Formula, Space group, System, Method, Remark, Result
Na2Si2O5 with an amorphous structure, -, "one triplet O2 molecule, at rest in the deepest energy well of a single cell, centered 2.32 Å from the closest atom of the undisturbed matrix, with a closest contact of 2.45 Å between O and Na", r2SCAN+rVV10, a learned potential made the glass; the search can miss sites where the gas takes an electron or reacts, net molecular charge (Bader) -0.08 e; integrated spin density on the molecule divided by the free-molecule value 0.97; molecular bond length 1.226 Å; displacement of the most displaced atom of the amorphous host 0.36 Å; strain energy stored in the glass 0.11 eV
SiHCl3 adsorbed on Co/Si-terminated CoSi(100) precovered with 20.5 Co per nm², -, 1.17 nm² cell, rev-vdW-DF2, this method missed its lab check on clean surfaces; it may split as it lands, energy of adsorption (negative = exothermic) -0.68 eV
gaseous Se(NH2)2, -, name: diamidoselenium, binary-encounter-Bethe (BEB) theory on Hartree-Fock orbitals with an ωB97M-V threshold, this method missed its lab check, maximum total electron ionization cross section σ_max 9.12 Å²
amorphous indium gallium zinc oxide with an atomic ratio of In:Ga:Zn = 1:2:1, -, "O atom (bonded to 1 Ga and 2 Zn; 2.74 Å from the defect) at interstitial H (charge -1; as H on metal; nearest metals Ga at 1.6 Å, In at 2.1 Å, Zn at 2.9 Å, Zn at 3.4 Å and Zn at 3.4 Å)", DFT-r2SCAN, "not checked against measurements; a learned potential made the glass; usually not the lowest form at this charge; includes a lasting rearrangement of the glass; without the cell's charged background, about 0.2 eV higher per unit of positive charge; with the core hole its sign may differ", O 1s XPS binding energy shift (initial-state approximation) referenced to the mean of all O sites in the defect-free film -0.40 eV; defect-induced initial-state shift in the O 1s binding energy of the same atom 0.06 eV
the reaction Ir(MeCp)(chd)(g) + 6 NH3(g) → Ir(s) + C6H6(g) + 6 HCN(g) + 21/2 H2(g), -, "chd: 1,3-cyclohexadiene", r2SCAN+rVV10//rev-vdW-DF2, "this method missed its lab check, putting depositions too far uphill", electronic energy of reaction 13.59 eV; reaction free energy at 200 °C with each gas at 1 bar 4.40 eV; reaction free energy at 300 °C with each gas at 1 bar 3.00 eV; reaction free energy at 400 °C with each gas at 1 bar 1.56 eV
wurtzite AlN, P63mc, "W on Al's site, charge +2, spin 1/2, about Cs symmetry, nucleus: Al with 4 N at 1.85 to 1.94 Å, 3.21 Å from the atom with the most spin, mean of 2 alike", DFT-HSE06, the isotropic part lacks core polarization, ²⁷Al Fermi contact coupling A_iso 23.2 MHz; ²⁷Al dipolar hyperfine coupling b (A_∥ = a_iso + 2b) 2.19 MHz
bimolecular gas-phase exchange ScBr3 + SiH2I2 → ScBr2I + SiH2BrI, -, -, PW6B95-D3(BJ)//ωB97X-D3(BJ), not checked against measurements, "ΔH‡ (298 K, singlet path, vs. separated reactants) 3.7 kJ/mol"
amorphous gallium zinc oxide with an atomic Ga:Zn ratio of 1:1, -, "O atom (of a hydroxyl; neighbours Zn at 2.05 Å (which has 4 O), Ga at 2.08 Å (5 O), Zn at 2.15 Å (4 O); H at 0.978 Å; 0.98 Å from the defect) at interstitial H (charge +1; as a hydroxyl; nearest metals Zn at 2.4 Å, Ga at 2.4 Å, Zn at 2.4 Å, Ga at 2.6 Å and Zn at 3.0 Å)", LAK ΔSCF on r2SCAN geometries, "a learned potential made the glass; without the cell's charged background, about 0.2 eV higher per unit of positive charge", O 1s binding energy relative to the average for oxygen in the defect-free film 1.69 eV
OH⁻ etching of the Si-H bond of the SiH2(CH3)-H cluster (model for H-rich SiC or SiCO) in water, -, "microsolvated by 3 extra waters, 1 mol/L etchant, associative route", DLPNO-CCSD(T)/CBS//B3LYP-D4 plus ωB97M-V/SMD solvation, this method missed its lab check; the change with temperature is unreliable, log10 of the Eyring rate constant per bond (s⁻¹) at 80 °C and 1 M etchant 0.9
bixbyite In2O3, Ia-3, "Ca on In's site, on the 24d site with 6 O neighbours at a mean 2.19 Å", DFT-HSE06, not checked against measurements, maximum stable charge state 1 e; lowest stable charge state q -1 e
TaC (tantalum monocarbide), "Fm-3m, cubic", "vacancy-mediated bismuth diffusion, substitutional on the Ta site, paired with a Ta vacancy, chemical potentials limited by the elemental phases or spontaneous vacancy formation, competing compounds neglected", DFT-r2SCAN, this method missed its lab check; a saddle isn't fully relaxed; diffusion in real samples may be far faster, "E_a for diffusion, equilibrium c_v, Ta-rich 7.42 eV; E_a for diffusion, equilibrium c_v, C-rich 6.79 eV"
Ni3Si (trinickel silicide), "Pm-3m, cubic", "vacancy-mediated cobalt diffusion, substitutional on the Ni site, paired with V_Ni", PBEsol on r2SCAN geometries, not checked against measurements; an upper bound; activation energies built on it missed their lab check, "3D migration barrier 1.27 eV; maximum saddle-point energy of the dopant-moving jumps, with the lowest dopant–vacancy pair as zero 1.27 eV"